tetragonal VNi2Al [P4/mmm], +2% equibiaxial strain in (001) by DFT (r2SCAN) -> lowest optical-branch frequency at the BZ center (negative for an imaginary mode) 170.5 1/cm